| Compound | Case | Functional | Remark | Result |
|---|---|---|---|---|
| free-standing ZrO$_2$ slab (parent phase: polar orthorhombic Pca21, orientation: (011), cation layers: 8) | polarization along c, 2 F⁻ adsorbed on the positive surface and 2 O replaced by F on the negative surface per 38 Å² cell | LDA on r²SCAN+rVV10 geometries | not checked against measurements; includes the effect of the field from its faces' net charge; the bare film is only metastable; it may have no barrier to the lower form; only metastable | energy change from the bare film (per pair of charges put on the faces, taking up HF and giving off H2O, negative if favorable) -2.700 eV |
| free-standing Hf$_{0.5}$Zr$_{0.5}$O$_2$ slab (parent phase: polar orthorhombic Pca21, orientation: (001), cation layers: 6) | polar axis c, Hf and Zr in alternate planes, with 1 × (O replaced by NH) on each face per 26 Å² cell, faces named by its polarization as cut | r²SCAN+rVV10 | not checked against measurements; the film left that phase as it relaxed, and what it became depends on the search; rough, as the bare film leaves this phase | energy change from the bare film (per O replaced by NH, taking up NH3 and giving off H2O, negative if favorable) 1.133 eV |